Computed values

Experimentally, InN (P63mc) has an electron affinity of 5.8 eV (approximate value). The (110) surface of indium nitride (InN) [F-43m] (14.3 Å thick film) was studied in r2SCAN+rVV10, where its electron affinity (EA) equals 4.99 eV.
α-quartz-type beryllium fluoride(0001) surface (7.0 Å thick film) was studied in PBEsol, where its surface energy γ equals 0.88 J m⁻².
ZrHf3N4 [Pm-3m] was studied in PBEsol, where its E_form equals -1.98 eV atom⁻¹.
Al4PAsSb2(11-20) surface [R3m] (8.4 Å thick film) was studied in PBE, where its mean nearest-neighbour distance equals 2.504 Å, its film thickness (nucleus to nucleus) equals 7.335 Å and its shortest nearest-neighbor distance equals 2.332 Å.
Zn3CdSe2Te2 [Cmm2] was studied in PBE, where its E_form equals -0.55 eV atom⁻¹.
Within r2SCAN+rVV10, TiHf2C3(010) surface [Cmmm] (13.5 Å thick film) is found to have a DOS within ~0.2 eV of EF of 0.147 states/eV per atom.
Within PBEsol, a (001) slab of IrGe (about 9 Å thick, with lead in place of the outermost germanium) is found to have a mean nearest-neighbour distance of 2.491 Å, a distance between the outermost atomic planes of 9.384 Å and a distance from a substituted site to the nearest host atom in the film of 2.799 Å.
Within HSE06@PBE, SnGeO4 [Cmmm] is found to have a theoretical electronic band gap of 2.80 eV.
Within PBE, a neutral lithium monovacancy (site 1 of 2) in NbTaLi2O6 [R3] (supercell of 40 atoms) is found to have an average displacement of first-nearest-neighbor atoms away from the defect site of 0.107 Å and a maximum displacement of a host atom from its unrelaxed position of 0.134 Å.
Within PBEsol, the (010) surface of In3GaAs4 [Cm] (4.2 Å film) is found to have a surface energy γ of 0.46 J m⁻².
Within LDA, NiRhAs2Se6 [C2] is found to have a volume of 21.2 A^3/atom.
A neutral nitrogen monovacancy (site 2 of 4) in Ga3InN4 [P3m1] (32 atoms per supercell, pure elements as reference) was studied in r2SCAN, where its E_f equals 3.85 eV.